DFT results

Q: What does HSE06 ΔSCF on r2SCAN+rVV10 geometries give for a surface Al atom (bonded to 6 O, and to Al of the adsorbate; 3.1 Å below the adsorbate-free surface's top heavy atom) beside the adsorbed product of the step O-H* + (O)2AlCl* → (O)3Al* + HCl (earlier: AlCl3 monomer binds at O-H and loses Cl as HCl, then the grafted group loses Cl as HCl to another O-H) on hydroxylated α-Al2O3(0001) termination with 15.3 μ-OH/nm² (adsorbed at an areal density of 0.73/nm²) (remark: its lab check passed, but had no case like this; its calibration, in a metal, may not carry over; the product may have lower forms)?
A: The core-level Al 2p3/2 binding energy (from the vacuum level of the adsorbate-free surface, calibrated to one measured line) is 77.52 eV.